| compound | space group | system | theory | remark | result |
|---|---|---|---|---|---|
| a-Ga-Zn-O (cation ratio Ga:Zn = 5:1) | - | O atom (neighbours Ga at 1.91 Å (which has 4 O), Ga at 1.92 Å (4 O), Ga at 1.95 Å (5 O); 1.63 Å from the defect) at an O vacancy (charge +2; the missing O was bonded to 2 Ga and 1 Zn; nearest metals Ga at 1.8 Å, Zn at 2.4 Å, Ga at 2.5 Å, Ga at 3.2 Å and Ga at 3.5 Å) | HSE06 ΔSCF on r²SCAN geometries | not checked against measurements; a learned potential made the glass; without the cell's charged background, about 0.2 eV higher per unit of positive charge | O 1s XPS binding energy shift vs. the mean over O atoms in the defect-free film 0.55 eV |
| Si(100)-(2×1), with one OH and one H on each dimer, and every OH on the same side of the row | - | O atom (in a molecule with no bond to the surface; bonded to C; accepting an H bond from O) of intact adsorbed EtCOOH, coverage 0.85 per nm² | r²SCAN ΔSCF on r²SCAN+rVV10 geometries | not checked against measurements; the surface is metastable, as it has a lower form; at best metastable, as a reacted form is lower | core-level O 1s binding-energy shift relative to O bonded to C in gaseous EtCOOH -1.47 eV; initial-state part of the O 1s shift (relative to O bonded to C in gaseous EtCOOH) 0.23 eV; final-state (screening) part of the O 1s shift (relative to O bonded to C in gaseous EtCOOH) -1.70 eV |
| baddeleyite (ZrO$_2$) | - | (F$_\text{i}$–Hf$_\text{Zr}$) defect complex, charge -1, atom: O with 2 Zr at 2.07 Å, 1 Hf at 2.13 Å and 1 F at 2.45 Å, 2.1 Å from the defect | PBEsol ΔSCF on r²SCAN geometries | such values missed their lab check | O 1s binding energy shift with respect to the corresponding site in the pristine bulk -0.25 eV; O 1s binding energy minus its site-averaged value in the defect-free lattice -0.47 eV |
| amorphous In-Ga-Zn oxide (In:Ga:Zn = 1:3:6) | - | O atom (neighbours Ga at 1.85 Å (which has 4 O), Zn at 1.93 Å (4 O), Zn at 2.03 Å (4 O)), defect-free, quenched sample 8 | r²SCAN ΔSCF | not checked against measurements; a learned potential made the glass | O 1s XPS binding energy shift vs. the mean over O atoms in the defect-free film -0.17 eV |
| SiO$_2$-on-silicon system with (110) substrate orientation | - | O atom (bonded to 2 Si at 1.61 to 1.65 Å with an angle of 153°; 3.2 Å from the defect's centre; 0.4 Å into the amorphous SiO2 from the interface) at interstitial O (charge 0; 0.3 Å into the Si from the interface) in a stack | HSE06 ΔSCF | atoms' shifts narrowly missed their lab check; one small model of the interface | O 1s chemical shift from the average binding energy in the bulk-like region of the amorphous SiO$_2$ in the absence of the defect -0.88 eV |
| Al2O3 on Al0.25Ga0.75N(0001) | - | O atom (bonded to 2 Al at 1.70 to 1.72 Å with an angle of 119°; 2.4 Å from the defect's centre; 5.2 Å into the amorphous Al2O3 from the interface at the Ga face (0001) of Al0.25Ga0.75N) at interstitial H (charge -1; 3.4 Å into the amorphous Al2O3 from the interface at the Ga face (0001) of Al0.25Ga0.75N) in a stack | HSE06 ΔSCF | atoms' shifts narrowly missed their lab check; one small model of the interface; the glass has partly ordered | O 1s chemical shift from the average binding energy in the bulk-like region of the amorphous Al$_2$O$_3$ in the absence of the defect -1.71 eV |
| amorphous indium gallium zinc oxide with an atomic ratio of In:Ga:Zn = 1:1:2 | - | O atom (of those within 4 Å) whose 1s level changes most at interstitial H (charge -1) | r²SCAN ΔSCF | not checked against measurements; a learned potential made the glass; without the cell's charged background, about 0.2 eV higher per unit of positive charge; some sites include a lasting rearrangement of the glass; most sites probably have a lower form | O 1s core-level shift (CLS) averaged over 33 sites and referenced to the mean O binding energy in the defect-free film -0.29 eV; ΔBE(O 1s) relative to the O mean in the defect-free film (min of 33 sites) -1.04 eV; O 1s core-level binding energy shift relative to the O average in the defect-free film (maximum over 33 sites) 0.45 eV; chemical shift of the O 1s binding energy with respect to its average in the defect-free film, averaged over the 4 O atoms bound to 2 In and 1 Ga -0.53 eV; ΔE$_B$(O 1s) relative to the O average in the defect-free film (mean of the 3 sites coordinated to 2 In, 1 Ga and 1 Zn) -0.36 eV |
| HfO$_2$/SiO$_2$ gate stack on Si$_{0.5}$Ge$_{0.5}$(001) biaxially strained to Si | - | O atom (bonded to 1 Si at 1.61 Å and 2 Hf at 2.11 to 2.26 Å; 0.4 Å into the amorphous SiO2 from the SiO2/HfO2 interface nearest the channel's lower face) in a stack | r²SCAN ΔSCF on HSE06 geometries | atoms' shifts narrowly missed their lab check; one small model of the interface; the alloy is an ordered stand-in | O 1s core-level shift (CLS) from the average BE inside the amorphous SiO$_2$ covering the channel's upper face -0.43 eV |
| TiN(111)/orthorhombic Hf$_{0.5}$Zr$_{0.5}$O$_2$/TiN(111) stack with 5.6 additional O atoms per nm² | - | O atom (bonded to 2 Hf at 2.02 to 2.15 Å and 1 Zr at 2.03 Å; 3.1 Å from the defect's centre; 4.2 Å into the orthorhombic Hf0.5Zr0.5O2 from the electrode's outer plane that the polarization points away from) at Si on Zr's site (3.2 Å into the orthorhombic Hf0.5Zr0.5O2 from the electrode's outer plane that the polarization points away from) in a stack | LAK ΔSCF on r²SCAN geometries | atoms' shifts narrowly missed their lab check; one small model of the interface; the oxide has a head-to-head domain wall | ΔE$_B$(O 1s) relative to the same atom in the defect-free system -0.52 eV |
| amorphous indium gallium zinc oxide with an atomic ratio of In:Ga:Zn = 2:3:1 | - | O atom (neighbours Ga at 1.87 Å (which has 4 O), Zn at 1.89 Å (4 O), In at 2.15 Å (6 O), In at 2.20 Å (6 O); 3.97 Å from the defect) at an O vacancy (charge 0; the missing O was bonded to 1 In and 2 Ga; nearest metals In at 1.3 Å, Ga at 1.8 Å, Ga at 2.4 Å, In at 3.3 Å and Zn at 3.5 Å) | r²SCAN ΔSCF | not checked against measurements; a learned potential made the glass | O 1s XPS binding energy shift vs. the mean over O atoms in the defect-free film 0.31 eV |
| hydroxylated hexagonal La2O3(0001), with 10.0 OH per nm² | - | surface O atom (bonded to 3 La, and to Al of the adsorbate; 0.8 Å below the adsorbate-free surface's top heavy atom) beside the adsorbed product of the step O-AlEt2* + H2O → O-AlEt(OH)* + C2H6 (earlier: AlEt3 monomer binds at O-H and loses Et as C2H6), coverage 0.83 per nm² | r²SCAN ΔSCF on r²SCAN+rVV10 geometries | its lab check passed, but had no case like this; one of several forms of this termination; the surface is metastable, as it has a lower form; the substrate's O line converged slowly; the product may have lower forms; a little less sure, as it converged slowly | O 1s BE shift from the substrate signal 0.80 eV; ΔBE_final(O 1s) vs. substrate peak 0.66 eV |
| amorphous Ga-Zn oxide (Ga:Zn = 1:5) | - | O atom (neighbours Ga at 1.87 Å (which has 4 O), Zn at 1.89 Å (3 O), Zn at 1.99 Å (4 O), Zn at 2.37 Å (4 O); 2.66 Å from the defect) at an O vacancy (charge +2; the missing O was bonded to 1 Ga and 2 Zn; nearest metals Zn at 2.2 Å, Zn at 2.3 Å, Ga at 2.7 Å, Ga at 3.1 Å and Zn at 3.3 Å) | r²SCAN ΔSCF | not checked against measurements; a learned potential made the glass; includes a lasting rearrangement of the glass; without the cell's charged background, about 0.2 eV higher per unit of positive charge | O 1s XPS binding energy shift vs. the mean over O atoms in the defect-free film 0.57 eV |
| amorphous InGaZnO4 | - | hydroxyl's O at interstitial H (charge +1) | HSE06 ΔSCF on r²SCAN geometries | a learned potential made the glass; without the cell's charged background, about 0.2 eV higher per unit of positive charge; some sites aren't minima in HSE06; some sites include a lasting rearrangement of the glass | chemical shift of the O 1s binding energy with respect to its average in the defect-free film, averaged over the 7 O atoms bound to 2 In and 1 Ga 1.65 eV; chemical shift of the O 1s binding energy with respect to its average in the defect-free film, averaged over the 9 O atoms bound to 1 In and 1 Ga 1.18 eV |
| amorphous indium gallium zinc oxide with an atomic ratio of In:Ga:Zn = 2:1:2 | - | O atom (of those within 4 Å) whose 1s level changes most at an O vacancy holding one H (charge -1; with two electrons trapped on metals) | HSE06 ΔSCF on r²SCAN geometries | not checked against measurements; a learned potential made the glass; without the cell's charged background, about 0.2 eV higher per unit of positive charge; most sites may ionize in a larger cell; some sites aren't minima in HSE06; some sites include a lasting rearrangement of the glass; most sites are probably less stable than at charge +1 | chemical shift of the O 1s binding energy with respect to its average in the defect-free film, averaged over the 3 O atoms bound to 1 In and 3 Zn -0.57 eV |
| amorphous Al$_2$O$_3$ film on amorphous SiO$_2$ | - | O atom (bonded to 2 Si at 1.62 to 1.63 Å with an angle of 136°; 4.8 Å from the defect's centre; 2.6 Å into the amorphous SiO2 from the interface) at an O vacancy (charge 0; 4.8 Å into the amorphous SiO2 from the interface) in a stack | r²SCAN ΔSCF on HSE06 geometries | atoms' shifts narrowly missed their lab check; one small model of the interface | ΔE$_B$(O 1s) relative to the same atom in the defect-free system -0.06 eV |
| amorphous Al$_2$O$_3$ film on amorphous In$_3$GaZn$_2$O$_8$ | - | O atom (bonded to 1 Zn at 1.90 Å and 2 In at 1.99 to 2.08 Å; 2.9 Å from the defect's centre; 1.5 Å into the amorphous In3GaZn2O8 from the interface) at an O vacancy with added 2 H (charge +4; 2.3 Å into the amorphous In3GaZn2O8 from the interface) in a stack | HSE06 ΔSCF | atoms' shifts narrowly missed their lab check; one small model of the interface; includes a wider rearrangement of the stack; an unsure alignment; the passivant doesn't stay bonded at the defect; the defect has rebonded away from its first site | ΔE$_B$(O 1s) relative to the same atom in the defect-free system 0.48 eV |
| amorphous HfO2 on monolayer WSe2 | - | O atom (bonded to 3 Hf at 1.98 to 2.18 Å; 5.1 Å from the defect's centre; 3.3 Å into the amorphous HfO2 from the interface) at a Se vacancy with added 2 F (charge -1; spin moment 1 μB; 1.3 Å into the monolayer WSe2 from the interface) in a stack | r²SCAN ΔSCF on HSE06+D3(BJ) geometries | atoms' shifts narrowly missed their lab check; one small model of the interface; the mean of any spin-split line | O 1s chemical shift from the average binding energy in the bulk-like region of the amorphous HfO$_2$ in the absence of the defect -0.11 eV |
| amorphous indium gallium zinc oxide with an atomic ratio of In:Ga:Zn = 1:4:1 | - | O atom (neighbours Ga at 1.79 Å (which has 4 O), Ga at 1.84 Å (4 O), Ga at 1.93 Å (5 O); 2.23 Å from the defect) at an O vacancy (charge +2; the missing O was bonded to 3 Ga; nearest metals Ga at 2.4 Å, Ga at 2.7 Å, Ga at 2.9 Å, Ga at 3.3 Å and Ga at 3.5 Å) | LAK ΔSCF on r²SCAN geometries | not checked against measurements; a learned potential made the glass; without the cell's charged background, about 0.2 eV higher per unit of positive charge | O 1s XPS binding energy shift vs. the mean over O atoms in the defect-free film 1.02 eV |
| HfO$_2$/SiO$_2$ gate stack on Si$_{0.75}$Ge$_{0.25}$(001) biaxially strained to Si | - | O atom (bonded to 2 Si at 1.65 to 1.66 Å with an angle of 160°; 2.7 Å from the defect's centre; 2.4 Å into the amorphous SiO2 from the Si0.75Ge0.25/SiO2 interface at the channel's upper face) at a Si dangling bond (backed by one Ge, one O and one Si) with added OH (charge 0; 0.2 Å into the amorphous SiO2 from the Si0.75Ge0.25/SiO2 interface at the channel's upper face) in a stack | HSE06 ΔSCF | atoms' shifts narrowly missed their lab check; one small model of the interface; the alloy is an ordered stand-in | ΔE$_B$(O 1s) relative to the same atom in the defect-free system 0.21 eV |
| bixbyite In2O3 | Ia-3 | C on O's site next to Ti on In's site, charge +1, on the In site with 6 O at 2.13 to 2.23 Å, atom: O with 1 C at 1.53 Å, 1 Ti at 2.03 Å and 2 In at 2.40 to 2.42 Å, 1.5 Å from the defect | HSE06 ΔSCF on r²SCAN geometries | such values missed their lab check | ΔBE(O 1s) vs. defect-free bulk 1.53 eV |
| amorphous HfO$_2$ film on amorphous In$_2$O$_3$ | - | O atom (bonded to 1 H at 1.05 Å, 2 Hf at 2.15 Å and 1 In at 2.26 Å; bonded to the added H; 1.7 Å into the amorphous HfO2 from the interface) at Al on In's site with added H (charge +1; 1.0 Å into the amorphous HfO2 from the interface) in a stack | PBEsol ΔSCF on HSE06 geometries | atoms' shifts narrowly missed their lab check; one small model of the interface | ΔE$_B$(O 1s) relative to the same atom in the defect-free system 1.52 eV; O 1s ΔBE, initial-state part (with defect minus without, same atom) 1.14 eV; final-state relaxation contribution to the O 1s BE shift vs. the same atom with no defect 0.38 eV |
| a-In-Ga-O (cation ratio In:Ga = 2:1) | - | O atom (neighbours Ga at 1.93 Å (which has 5 O), In at 2.08 Å (5 O), Ga at 2.21 Å (4 O), In at 2.40 Å (6 O); 3.01 Å from the defect) at interstitial H (charge -1; as H on metal; nearest metals Ga at 1.6 Å, In at 2.1 Å, Ga at 3.0 Å, Ga at 3.1 Å and Ga at 3.4 Å) | HSE06 ΔSCF on r²SCAN geometries | not checked against measurements; a learned potential made the glass; usually not the lowest form at this charge; without the cell's charged background, about 0.2 eV higher per unit of positive charge | O 1s XPS binding energy shift vs. the mean over O atoms in the defect-free film -0.39 eV |
| a-In-Ga-O (cation ratio In:Ga = 1:5) | - | O atom (neighbours Ga at 1.93 Å (which has 5 O), Ga at 1.95 Å (5 O), In at 2.08 Å (5 O), Ga at 2.29 Å (5 O); 2.43 Å from the defect) at interstitial H (charge -1; as H on metal; nearest metals Ga at 1.5 Å, In at 2.2 Å, Ga at 2.7 Å, Ga at 3.1 Å and Ga at 3.2 Å) | HSE06 ΔSCF on r²SCAN geometries | not checked against measurements; a learned potential made the glass; usually not the lowest form at this charge; without the cell's charged background, about 0.2 eV higher per unit of positive charge | O 1s XPS binding energy shift vs. the mean over O atoms in the defect-free film -0.58 eV |
| amorphous HfO$_2$ film on amorphous InGa$_3$Zn$_2$O$_8$ | - | O atom (bonded to 3 Ga at 1.93 to 2.04 Å; 3.7 Å from the defect's centre; 4.0 Å into the amorphous InGa3Zn2O8 from the other interface) at an O vacancy with added 2 H (charge +4; 6.2 Å into the amorphous InGa3Zn2O8 from the interface) in a stack | r²SCAN ΔSCF on HSE06 geometries | atoms' shifts narrowly missed their lab check; one small model of the interface; includes a wider rearrangement of the stack; atoms move off their sites; the passivant doesn't stay bonded at the defect | O 1s chemical shift from the average binding energy in the bulk-like region of the amorphous InGa$_3$Zn$_2$O$_8$ in the absence of the defect 0.30 eV |